Computed values

With r2SCAN+U, we obtain for Tutton's salt Rb2Ni(SO4)2·6H2O an average on-site harmonic force constant for rubidium of 35 N/m, an average on-site harmonic force constant for nickel of 230 N/m, an average on-site harmonic force constant for hydrogen of 258 N/m, an average on-site harmonic force constant for sulfur of 1227 N/m and an average on-site harmonic force constant for oxygen of 441 N/m.
Calculations on In3(PO4)2 [I-43d] with DFT (r2SCAN) yield a Kurtz–Perry effective second-harmonic generation coefficient dKP of 1.77 pm/V, a maximum second-order NLO coefficient d for co-polarized fundamental and SH waves of 2.42 pm/V, a refractive index n of 1.931 and a Miller coefficient of 0.087 pm/V.